Simulation summary

At the r²SCAN level, an O atom (bonded to 1 In, 1 Ga and 1 Zn; 3.69 Å from the defect) at an O vacancy (charge 0; the missing O was bonded to 1 In, 1 Ga and 1 Zn; nearest metals Ga at 1.5 Å, In at 1.8 Å, Zn at 2.5 Å, Ga at 3.3 Å and Ga at 3.5 Å) in amorphous In-Ga-Zn oxide (In:Ga:Zn = 1:4:1) (remark: such values missed their lab check; a learned potential made the glass) shows a ¹⁷O quadrupole coupling C_Q (eQV_zz/h) of 5.08 MHz and a quadrupole asymmetry parameter η of 0.42.
At the LAK on r²SCAN geometries level, an O atom (bonded to 3 In and 1 Ga; 2.95 Å from the defect) at an O vacancy holding one H (charge +1; as H on metal; the missing O was bonded to 1 In and 2 Ga; nearest metals Ga at 1.9 Å, Ga at 2.5 Å, In at 2.6 Å, In at 2.9 Å and Ga at 3.6 Å) in amorphous indium-gallium oxide (2:1 In:Ga) (remark: such values missed their lab check; a learned potential made the glass) shows a ¹⁷O quadrupole coupling C_Q (eQV_zz/h) of 3.61 MHz.